Calculated properties

HSE06 hybrid DFT gives the Zr$_\text{Y}$ defect (16-fold site) in monoclinic Y$_3$Zn$_2$Al$_7$ (#12) (1 in every 9 substituted) a density of states within about 0.4 eV of the Fermi energy of 0.319 states/eV per atom.